First-principles data

SiH3CH3* → SiH2CH3* + H* step on Si-terminated t-WSi2(112) at a CH3 precoverage of 4.8 nm⁻², 1.24 nm² surface supercell / rev-vdW-DF2 (remark: not checked against measurements; the surface itself rearranges) / reaction energy for separately adsorbed reactants and products -0.34 eV
3C-SiC(001)-2x1, H-covered except at the site, reaction CH3* + H* → CH2* + H2(g) (elimination from an adsorbed fragment; the group's H leaves with the other site's H) at the two atoms of one dimer (Si-CH3 and Si-H), surface cell area 1.52 nm² / r2SCAN+rVV10 (remark: not checked against measurements) / reaction energy to the adsorbed products, before desorption 3.31 eV
the reaction NO* → N* + O* on Al-terminated Ni2Al3(10-11) / r2SCAN+rVV10//rev-vdW-DF2 (remark: not checked against measurements) / reaction energy for separately adsorbed reactants and products -3.74 eV
reaction AlH2(Cp)* → AlH(Cp)* + H* on Al-terminated D023-ZrAl3(110) / RPBE//rev-vdW-DF2 (remark: this method puts whole depositions too far uphill) / reaction energy for separately adsorbed reactants and products 0.17 eV
dissociation of adsorbed SiH3OC(CH3)(CHC(CH3)(O)) into acac* and SiH3* on Pt(111), acac: acetylacetonate / rev-vdW-DF2 (remark: not checked against measurements; a lower, chelated state may have been missed) / reaction energy for separately adsorbed reactants and products -0.37 eV
amorphous-phase LaAlO3, reaction Al-O + H2O → Al-OH + H-O of one molecule with one Al-O bond, at a single typical bond 1.73 Å long, where the attacked aluminum has 4 Al–O bonds and the leaving oxygen has 2 O–Al and 2 O–La bonds, the reacting one at 84°, 118° and 131° to the others / rev-vdW-DF2 on r2SCAN+rVV10 geometries (remark: the same calculation in r2SCAN+rVV10 missed its lab check on reaction energies; a learned potential made the glass; other bonds change too; the search is unsure in glasses with a metal; the attacked bond doesn't fully break) / E(product) − E(empty glass) − E(free molecule) 1.00 eV
amorphous-phase Y2O3, reaction Y-O + NH3 → Y-NH2 + H-O of one molecule with one Y-O bond, for one 2.19 Å Y–O bond chosen for its low-energy transition state, attacked Y coordinated by 6 O, leaving O by 3 Y, Y–O–Y angles 113° and 124° to that bond / PBE0-D3(BJ) on r2SCAN+rVV10 geometries (remark: the same calculation in r2SCAN+rVV10 missed its lab check on reaction energies; a learned potential made the glass; other bonds change too; the search is unsure in glasses with a metal; the attacked bond doesn't fully break; includes a lasting rearrangement of the glass) / E(product) − E(empty glass) − E(free molecule) -0.51 eV
β-Si3N4(0001) (F: 6.0 nm⁻², NH: 6.0 nm⁻²), etch step (*N)2SiF2 + FNO(g) → (*N)SiF3 + *N(NO) (FNO breaking the Si-N back bond; once the site has reacted with 1 HF; the site also has a dative bond to *NH2), 1.50 nm² supercell / RPBE//r2SCAN+rVV10 (remark: not checked against measurements; other bonds change too) / energy of reaction from isolated reactants to product at the most favorable site sampled -0.08 eV
hydroxylated α-cristobalite SiO2(101) (4.9 OH/nm², single silanols), etch step (*O)2SiF2 + HCl(g) + NH3(g) → (*O)SiClF2 + *OH + NH3(g) (HCl breaking the Si-O back bond, with NH3 as the proton's relay; once the site has reacted with 1 HF), 1.63 nm² supercell / HSE06-D3(BJ)//r2SCAN+rVV10 with a CCSD(T) cluster correction (remark: not checked against measurements) / energy of the separated products relative to the separated reactants 0.32 eV / adsorbed product complex energy with respect to the isolated reactants -0.34 eV
(110)-oriented silicon in which every top surface atom carries one F atom, etch step (*Si)SiF3 + H2O(g) → *SiH + SiF3(OH)(g) (H2O breaking the last Si-Si back bond; once the site has reacted with 2 F2), 1.25 nm² supercell / rev-vdW-DF2//r2SCAN+rVV10 (remark: not checked against measurements; may include the relief of strain in an etched pit) / energy of the separated products relative to the separated reactants -2.14 eV / adsorbed product complex energy with respect to the isolated reactants -2.51 eV / E_des of the gaseous product 0.37 eV
the reaction SiHF2* → SiF2* + H* on Si-terminated ZrSi2(021) (axes c < a < b) / RPBE//rev-vdW-DF2 (remark: not checked against measurements) / reaction energy for separately adsorbed reactants and products -0.41 eV
AlN(10-10) (clean surface), etch step SOCl2(g) → Cl (on 1 Al) + SOCl (on 1 Al and 1 N), with the surface's Al-N formed, and Al-N parted (SOCl2 breaking its S-Cl bond), 0.93 nm² supercell / HSE06-D3(BJ)//r2SCAN+rVV10 (remark: not checked against measurements; a lower product lies off this path; crowded by its periodic images) / energy of the product state with respect to the non-interacting reactants -5.20 eV
(010) surface of fluorinated β-Ga2O3, 11.6 F atoms/nm², ligand transfer F* + SiH2Cl2 → Cl* + SiH2FCl, which hands Cl to a top Ga atom (originally bonded to 3 F and 2 O), surface unit cell of 1.37 nm² / ωB97M-V//r2SCAN+rVV10 (remark: not checked against measurements; the ligand ends on another atom; the surface is metastable, as it has a lower form) / net reaction energy including product desorption, relative to the separated reactants -0.82 eV / E_des(product) 0.15 eV
Ge(100)-(2×1), with one H on each dimer atom, etch step (*Ge)GeF3 → *GeF + GeF2(g) (GeF2 leaving; once the site has reacted with 2 HF), 1.28 nm² cell / HSE06-D3(BJ)//r2SCAN+rVV10 (remark: r2SCAN+rVV10 missed its lab check on desorption; may include the relief of strain in an etched pit) / ΔEr (final state: separated products) 1.23 eV
dissociation of adsorbed Al(CH3CH(CH2)CH3)3F into adsorbed Al(CH3CH(CH2)CH3)3 and F on Al-terminated RuAl(100) / r2SCAN+rVV10//rev-vdW-DF2 (remark: this method puts whole depositions too far uphill) / reaction energy for separately adsorbed reactants and products 0.44 eV
SiHOC(CH3)(CHC(CH3)(O))(a) → SiOC(CH3)(CHC(CH3)(O))(a) + H(a) on CoSi2 (110) with Co/Si termination / optB88-vdW//rev-vdW-DF2 (remark: not checked against measurements) / reaction energy for separately adsorbed reactants and products 0.46 eV